{"compound": "ordered BeSiAs0.5P1.5", "space_group": "C2", "system": "iron atom occupying a silicon lattice site (Fe_{Si})", "method": "the study of a defect (r2SCAN, against HSE06's band edges)", "defect formation energy for a midgap Fermi level, minimized over the allowed atomic chemical potentials [eV]": 1.79, "formation energy of the defect on its preferred site (Fermi level at midgap, most favourable chemical potentials) [eV]": 1.79}
{"compound": "GaMo2C MAX phase", "space_group": "P63/mmc", "method": "revTPSS", "crystallographic density Dx [g/cm^3]": 8.70, "total density of states (TDOS) at EF [per eV per atom]": 0.55, "experimental value": "density = 8.79 g/cm³ (theoretical density from lattice parameters)"}
{"compound": "AgPS", "space_group": "Pnma", "method": "r2SCAN+rVV10", "calculated band-gap energy [eV]": 0.31}
{"compound": "Cu3AsS4", "space_group": "I-42m", "method": "r2SCAN+rVV10", "crystallographic density Dx [g/cm^3]": 4.57, "E_compound − E_competing phases [meV/atom]": 24, "cohesive energy (E_coh) [eV atom⁻¹]": 3.75, "experimental value": "density = 4.4 g/cm³ (luzonite)"}
{"compound": "Sn8Be16TcGe7As32", "space_group": "P-4", "method": "r2SCAN", "volume [Å3/atom]": 21.0}
{"compound": "CoTbSi", "space_group": "Pnma", "method": "r2SCAN", "crystallographic density Dx [g/cm^3]": 8.16, "E_compound − E_competing phases [meV/atom]": 50, "total density of states (TDOS) at EF [per eV per atom]": 0.58}
{"compound": "ZnCeLiAs2", "space_group": "P3m1", "method": "r2SCAN+rVV10", "remark": "the magnetic order is undecided", "magnetic moment [μ_B/atom]": 0.00}
{"compound": "ordered Hf0.875Zr0.125O2", "space_group": "P-1", "system": "iodine atom occupying a zirconium lattice site (I_{Zr})", "method": "the study of a defect in HSE06 (with r2SCAN's lattice and size correction)", "EC − ED (HSE06) [eV]": 2.60, "HSE06 defect acceptor level above the VBM [eV]": 3.02, "deepest defect energy level above the VBM or below the CBM, whichever is closer (DFT-HSE06) [eV]": 2.60}
{"compound": "CuCr2Te4", "space_group": "Fd-3m", "system": "(100) surface", "method": "r2SCAN", "adsorption energy E_ads of H at the r2SCAN level [eV]": 0.00, "adsorption energy E_ads of Cl at the r2SCAN level [eV]": -0.40, "r2SCAN adsorption energy of H relative to that of Cl [eV]": 0.40}
{"compound": "CdAg2SiTeSe3", "space_group": "P1", "method": "HSE06", "volume [Å3/atom]": 27.4}
{"compound": "PbCaTe2 (001) surface", "space_group": "I41/amd", "method": "r2SCAN+rVV10", "surface formation energy [J/m²]": 0.39}
{"compound": "cristobalite-like GeSe2", "space_group": "I-42d", "method": "HSE06", "calculated band-gap energy [eV]": 2.39, "experimental value": "GeSe2 (amorphous): optical gap = 2.1 eV (298 K)"}
{"compound": "KCdAsO4", "space_group": "Pnma", "method": "r2SCAN+U, scaled to measurement", "Mn²⁺ luminescence energy from r2SCAN+U [eV]": 1.95}
{"compound": "HfSc8N6", "space_group": "R-3", "method": "r2SCAN+rVV10", "crystallographic density Dx [g/cm^3]": 4.92, "E_compound − E_competing phases [meV/atom]": 28, "cohesive energy (E_coh) [eV atom⁻¹]": 6.41, "total density of states (TDOS) at EF [per eV per atom]": 0.33}
{"compound": "GaSc2Te", "space_group": "Cmcm", "method": "r2SCAN", "incompressibility [GPa]": 68}
{"compound": "thortveitite (scandium disilicate)", "space_group": "C2/m", "system": "neutral oxygen monovacancy (V_{O}), O-rich", "method": "r2SCAN", "energy of formation [eV]": 5.58}